Calculated properties

crystal	system	functional	remark	result
adsorbed CH2CHCHCHO on Ru(0001)	-	rev-vdW-DF2	-	adsorbate net charge from Bader charge analysis -0.62 e; ΔΦ (after minus before adsorption) at one adsorbate per 1.02 nm² -0.59 eV; highest harmonic vibrational frequency of the adsorbate 3082 1/cm
NH2 adsorbed on Rh(111) already carrying 2.0 CH2CHCH2 adsorbates per square nanometre	1.01 nm² surface supercell	rev-vdW-DF2	-	adsorbate net charge from Bader charge analysis -0.25 e; adsorption-induced work function change -0.31 eV; highest harmonic vibrational frequency of the adsorbate 3411 1/cm
Pd(acac)2 adsorbed on hydroxylated α-Al2O3(0001), with 15.3 bridging OH per nm²	coverage 0.73 per nm², intact	r²SCAN+rVV10	-	Q_Bader(adsorbate), net 0.01 e; shift in the local vacuum level above the surface upon adsorption 0.18 eV
NF3 adsorbed on bare monoclinic HfO2(-111)	coverage 0.76 per nm², intact	r²SCAN+rVV10	at best metastable, as a reacted form is lower in r2SCAN+rVV10	Q_Bader(adsorbate), net 0.00 e; shift in the local vacuum level above the surface upon adsorption -0.17 eV